Computed values

With HSE, we obtain for the Ga2NAs(11-20) surface (#156) (slab thickness = 9.0 Å) an electron affinity of 4.0 eV.

With PBE0@PBE, we obtain for the zincblende Si0.5Ge0.5(110) surface (5.9 Å slab, dangling bonds saturated with H) an electron affinity of 2.6 eV.

Calculations on a free-standing 2D crystal of Bi3SbSe6 with GGA-PBE (remark: doubtful) yield an electron affinity of 5.0 eV.

With HSE06@PBE, we obtain for the wolframite-type ZnWO4(001) surface (slab thickness = 10.0 Å) an electron affinity of 3.9 eV.

With HSE06@PBE, we obtain for the vacancy-ordered double perovskite Cs2TeI6(111) surface (slab thickness = 20.1 Å) an electron affinity of 4.1 eV.

With r²SCAN, we obtain for a free-standing 2D crystal of InTeI an electron affinity of 4.1 eV.

Calculations on the (110) surface of rock-salt YN (Fm-3m) (10.3 Å film) with GGA-PBEsol yield an electron affinity of 2.4 eV.

Calculations on the (10-11) surface of Rb2CO3 (P63/mcm) (6.1 Å film) with r²SCAN yield an electron affinity of 0.4 eV.

Calculations on the SiO2(010) surface (#9) (slab thickness = 4.4 Å) with GGA-PBEsol yield an electron affinity of 2.5 eV. Experimentally, SiO2 (amorphous) has an electron affinity of 0.9 eV (298 K).

With PBE+D3, we obtain for the NaCl-type AgCl(001) surface (slab thickness = 10.9 Å) an electron affinity of 4.3 eV. Experimentally, AgCl (Fm-3m) has an electron affinity of 3 eV.

With GGA-PBE, we obtain for the In2CS(11-20) surface (#156) (slab thickness = 5.7 Å) an electron affinity of 4.4 eV.

Calculations on the (110) surface of coloradoite (HgTe) (slab thickness = 14.1 Å) with RPBE+D3(BJ) yield an electron affinity of 4.2 eV. Measurements on HgTe (F-43m) find an electron affinity of 5.5 eV.

With GGA-PBE, we obtain for the LaTaO4(100) surface (#119) (slab thickness = 6.0 Å) an electron affinity of 3.3 eV.

With HSE06@PBE, we obtain for the InAlS3(10-10) surface (#194) (slab thickness = 6.8 Å) an electron affinity of 4.5 eV.

With GGA-PBEsol, we obtain for the KCaCO3F(11-20) surface (#187) (slab thickness = 10.2 Å) an electron affinity of 1.7 eV.

With RPBE+D3, we obtain for a free-standing 2D crystal of BiSbTe3 (#160) (3-layer) (remark: doubtful) an electron affinity of 4.2 eV.

With HSE06@PBE, we obtain for a free-standing 2D crystal of NbReS4 an electron affinity of 4.1 eV.

Calculations on a sheet of InTe (R3m) (1 layer) with PBE+D3 (remark: doubtful) yield an electron affinity of 4.0 eV.

With GGA-PBE, we obtain for the GaAlO3(010) surface (#9) (slab thickness = 8.4 Å) an electron affinity of 3.9 eV.

With PBE+D3(BJ), we obtain for the MgGeAs2(010) surface (#33) (slab thickness = 8.4 Å) an electron affinity of 4.1 eV.

Calculations on the KNaSe(110) surface (#216) (slab thickness = 10.3 Å) with PBE+D3(BJ) yield an electron affinity of 1.4 eV.

With r²SCAN, we obtain for the cinnabar-type HgSe(10-10) surface (slab thickness = 9.8 Å) an electron affinity of 4.6 eV.

Calculations on the LiGaSe2(11-20) surface (#160) (slab thickness = 4.1 Å) with GGA-PBE yield an electron affinity of 3.7 eV.

Calculations on the SrGaSiH(11-20) surface (#156) (slab thickness = 6.3 Å) with r²SCAN yield an electron affinity of 3.9 eV.

With PBE0@PBE, we obtain for the Ta2O5(110) surface (#65) (slab thickness = 11.0 Å) an electron affinity of 3.2 eV. As measured, Ta2O5 (phase not stated) has an electron affinity of 3.3 eV.

With GGA-PBE, we obtain for the ordered Mg0.5Cd0.5Te(11-20) surface (#156) (slab thickness = 9.3 Å) an electron affinity of 3.7 eV.

With vdW-DF2, we obtain for neutral antisite selenium on the sulfur sublattice in a sheet of B6C3SeS2 (36 atoms per supercell) (remark: doubtful) an electron affinity of 3.4 eV.

With GGA-PBE, we obtain for the Be3CdS2Te2(11-20) surface (#160) (slab thickness = 9.8 Å) an electron affinity of 3.5 eV.

Calculations on the Hg2ZnTe3(010) surface (#44) (slab thickness = 6.9 Å) with GGA-PBEsol yield an electron affinity of 4.1 eV.

Calculations on the YSc2In2N5(010) surface (#44) (slab thickness = 6.9 Å) with PBEsol0 yield an electron affinity of 2.3 eV.

With r²SCAN, we obtain for the Al3P2As(11-20) surface (#156) (slab thickness = 9.8 Å) an electron affinity of 4.6 eV.

Calculations on a thin (110)-oriented layer of CuCl (thickness ≈ 9 Å, Br substituted for the outermost Cl) with HSE yield an electron affinity of 3.7 eV.